DFT results

1. gas-phase dissociative electron attachment e⁻ + MoMe(CO)2 → Mo(CO)2⁻ + CH3: B2GP-PLYP-D3(BJ)//ωB97X-D3(BJ) (remark: not checked against measurements) thermochemical onset at 0 K 1.22 eV
2. gas-phase dissociative ionization e⁻ + AlMe2(NEt2) → AlMe2⁺ + NEt2 + 2 e⁻: ωB97M-V//ωB97X-D3(BJ) (remark: not checked against measurements) thermochemical onset at 0 K 10.10 eV
3. gas-phase dissociative ionization e⁻ + Hf(OMe)3(SMe) → Hf(OMe)3⁺ + SMe + 2 e⁻: B2GP-PLYP-D3(BJ)//ωB97X-D3(BJ) (remark: not checked against measurements) thermochemical onset at 0 K 9.83 eV
4. the gas-phase ion-pair formation e⁻ + GaMe3 → GaMe2⁺ + CH3⁻ + e⁻: B2GP-PLYP-D3(BJ)//ωB97X-D3(BJ) (remark: not checked against measurements) thermochemical onset at 0 K 9.09 eV
5. gas-phase ion-pair formation e⁻ + Si(iPr)Cl3 → Si(iPr)Cl2⁺ + Cl⁻ + e⁻: CCSD(T)//ωB97X-D3(BJ) (remark: not checked against measurements) thermochemical onset at 0 K 8.38 eV
6. gas-phase dissociative electron attachment e⁻ + Ni(C2Me2)(CO)2 → Ni(CO)2⁻ + MeC≡CMe, C2Me2: 2-butyne: r²SCAN-D4//ωB97X-D3(BJ) (remark: not checked against measurements; the double hybrid and the other functionals disagree) thermochemical onset at 0 K 1.06 eV
7. gas-phase ion-pair formation e⁻ + WF5(OEt) → WF5⁻ + OEt⁺ (rearranged) + e⁻: PBE0-D3(BJ)//ωB97X-D3(BJ) (remark: not checked against measurements) thermochemical onset at 0 K 7.95 eV
8. loss of I⁻ from InBrI on gas-phase electron attachment to leave neutral InBr: r²SCAN-D4//ωB97X-D3(BJ) (remark: not checked against measurements) thermochemical onset at 0 K -1.91 eV
9. gas-phase dissociative electron capture by [TaCl<sub>5</sub>(thf)] producing Cl⁻ and neutral [TaCl<sub>4</sub>(thf)], thf: tetrahydrofuran: r²SCAN-D4//ωB97X-D3(BJ) (remark: not checked against measurements) thermochemical onset at 0 K 0.31 eV
10. gas-phase electron-impact dissociative ionization e + C<sub>7</sub>F<sub>8</sub> → C<sub>6</sub>F<sub>5</sub>⁺ + CF<sub>3</sub> + 2e, parent molecule: octafluorotoluene: PBE0-D3(BJ)//ωB97X-D3(BJ) (remark: a ground state's spin is unsure) thermochemical onset at 0 K 13.93 eV
11. loss of Cl⁻ from AsCl<sub>3</sub> on gas-phase electron attachment to leave neutral AsCl<sub>2</sub>: r²SCAN-D4//ωB97X-D3(BJ) (remark: not checked against measurements) thermochemical onset at 0 K -0.40 eV
12. gas-phase dissociative electron attachment e⁻ + MoCpCl2 → MoCpCl + Cl⁻: B2GP-PLYP-D3(BJ)//ωB97X-D3(BJ) (remark: not checked against measurements) thermochemical onset at 0 K 0.28 eV
13. gas-phase reaction e + Mg(CF<sub>3</sub>)Cl → Mg(CF<sub>3</sub>) + Cl⁺ + 2e: PBE0-D3(BJ)//ωB97X-D3(BJ) (remark: not checked against measurements) thermochemical onset at 0 K 17.58 eV
14. gas-phase DI channel e⁻ + NbOF<sub>2</sub> → 2e⁻ + NbOF⁺ + F: ωB97M-V//ωB97X-D3(BJ) (remark: not checked against measurements) thermochemical onset at 0 K 14.28 eV
15. gas-phase dissociative ionization e⁻ + P(NMe2)2 → P(NMe2)⁺ + NMe2 + 2 e⁻: CCSD(T)//ωB97X-D3(BJ) (remark: not checked against measurements) thermochemical onset at 0 K 9.59 eV
16. gas-phase reaction e + In(O)H → InO + H⁺ + 2e: PBE0-D3(BJ)//ωB97X-D3(BJ) (remark: not checked against measurements) thermochemical onset at 0 K 15.95 eV
17. loss of F⁻ from TiF<sub>4</sub>(AsH<sub>3</sub>) on gas-phase electron attachment to leave neutral TiF<sub>3</sub>(AsH<sub>3</sub>): ωB97M-V//ωB97X-D3(BJ) (remark: not checked against measurements) thermochemical onset at 0 K 2.05 eV
18. gas-phase ion-pair formation e⁻ + Ru(OMe)3 → Ru(OMe)2⁻ + OCH3⁺ (rearranged) + e⁻: r²SCAN-D4//ωB97X-D3(BJ) (remark: not checked against measurements) thermochemical onset at 0 K 8.98 eV
19. gas-phase dissociative ionization e⁻ + CF3OCH3 → CF3O⁺ (much stretched) + CH3 + 2 e⁻, parent molecule: methyl trifluoromethyl ether: r²SCAN-D4//ωB97X-D3(BJ) (remark: DFT may falsely share the charge between the ion's pieces) thermochemical onset at 0 K 16.49 eV
20. the gas-phase ion-pair formation e⁻ + MnH(CO) → Mn(CO)⁺ + H⁻ + e⁻: PBE0-D3(BJ)//ωB97X-D3(BJ) (remark: not checked against measurements) thermochemical onset at 0 K 8.63 eV
21. gas-phase DI channel e⁻ + TiF<sub>3</sub> → 2e⁻ + TiF<sub>2</sub>⁺ + F: r²SCAN-D4//ωB97X-D3(BJ) (remark: not checked against measurements) thermochemical onset at 0 K 14.33 eV
22. gas-phase dissociative ionization e⁻ + Sn(nBu)Cl2 → SnCl2 + nBu⁺ (rearranged) + 2 e⁻: r²SCAN-D4//ωB97X-D3(BJ) (remark: not checked against measurements) thermochemical onset at 0 K 7.93 eV
23. the gas-phase ion-pair formation e⁻ + AlMe2F → AlMe2⁺ + F⁻ + e⁻: CCSD(T)//ωB97X-D3(BJ) (remark: not checked against measurements) thermochemical onset at 0 K 9.79 eV
24. gas-phase electron-impact dissociative ionization SiO + e⁻ → Si⁺ + O + 2e⁻: CCSD(T)//ωB97X-D3(BJ) (remark: not checked against measurements) thermochemical onset at 0 K 16.24 eV
25. gas-phase DI channel e⁻ + CH<sub>2</sub>FCHF → 2e⁻ + C<sub>2</sub>H<sub>3</sub>F⁺ + F, parent molecule: 1,2-difluoroethyl radical: ωB97M-V//ωB97X-D3(BJ) (remark: not checked against measurements) thermochemical onset at 0 K 12.06 eV
26. the gas-phase dissociative electron attachment e⁻ + AsHPh → AsH + Ph⁻: B2GP-PLYP-D3(BJ)//ωB97X-D3(BJ) (remark: not checked against measurements) thermochemical onset at 0 K 2.01 eV
27. loss of H⁻ from SiH<sub>3</sub>SiH on gas-phase electron attachment to leave neutral Si(SiH<sub>3</sub>): B2GP-PLYP-D3(BJ)//ωB97X-D3(BJ) (remark: not checked against measurements) thermochemical onset at 0 K 2.59 eV
28. the gas-phase ion-pair formation e⁻ + FeF(CO)3 → Fe(CO)3⁺ + F⁻ + e⁻: r²SCAN-D4//ωB97X-D3(BJ) (remark: not checked against measurements; a ground state's spin is unsure) thermochemical onset at 0 K 8.74 eV
29. gas-phase dissociative ionization e⁻ + CF3C≡CF → CF3CC + F⁺ + 2 e⁻, parent molecule: tetrafluoropropyne: CCSD(T)//ωB97X-D3(BJ) thermochemical onset at 0 K 22.92 eV
30. gas-phase electron-impact dissociative ionization e + TiCl<sub>2</sub>(OH)<sub>2</sub> → TiCl<sub>2</sub>(OH)⁺ + OH + 2e: ωB97M-V//ωB97X-D3(BJ) (remark: not checked against measurements) thermochemical onset at 0 K 12.88 eV
31. the gas-phase dissociative ionization e⁻ + SiMe3(CF3) → SiMe2(CF3)⁺ + CH3 + 2 e⁻: r²SCAN-D4//ωB97X-D3(BJ) (remark: not checked against measurements) thermochemical onset at 0 K 11.02 eV
32. the gas-phase dissociative ionization e⁻ + Te(iPr)F → Te(iPr)⁺ + F + 2 e⁻: B2GP-PLYP-D3(BJ)//ωB97X-D3(BJ) (remark: not checked against measurements) thermochemical onset at 0 K 11.56 eV